Computed values

According to DFT (PBE), K2SeBr6 [Fm-3m] (+2% uniaxial strain along [111]) has a calculated band gap Eg of 1.7 eV.

According to DFT (PBEsol), Li2H2SeO5 [P21] (-1.6% uniaxial strain along [001]) has a distance from H to its farthest first-shell neighbor of 0.996 Å and an avg. transverse strain εT of 0.476 %.

At the DFT-LDA level, YInN2 [P4/mmm] shows a frequency of the lowest Γ-point optical mode (negative values denote imaginary frequencies) of 113.3 cm-1.

According to DFT (PBEsol), wurtzite-derived β-CuGaO2 has a distance from O to its farthest first-shell neighbor of 1.951 Å.

According to MACE-MPA-0 (machine-learned potential), ordered LiMnP0.25As0.75 [Amm2] (remark: without LO-TO splitting) has an ω_max(Γ) of 356 cm-1.

According to DFT (PBEsol), ZrTi2MoN4 [R3m] (+1.2% biaxial strain in the (10-10) plane) has an average volume per atom of 10 Å3/atom.

According to PET-OMat-S (machine-learned potential), Ru3Co2Ni [P-3m1] has an elastic modulus C44 of 39.74 GPa, a Poisson's ratio (Hill) of 0.413, a longitudinal sound velocity vl (polycrystalline) of 5.217 km s⁻¹, a shear sound speed (polycrystalline) of 2.012 km s⁻¹ and a Debye temperature from elastic constants of 293.2 K.

At the SevenNet-l3i5 (machine-learned potential) level, InGa4AlN6 [Cm] shows a K0 of 166 GPa.

At the DFT (PBEsol) level, BC2As [Pmm2] (remark: without LO-TO splitting) shows an ω_max(Γ) of 966 cm-1.

According to PBE0@PBE, a 2D sheet of CdBr2 has a calculated smallest valence-to-conduction band gap at the same k-point of 5.089 eV.

According to DFT (PBEsol), Sc4GaN5 [Immm] (on the lattice of Sc4InN5) has an electron band mass of 0.30 m_0.

According to DFT-LDA, CoGe [P63/mmc] has an E_form of 0.3 eV atom⁻¹.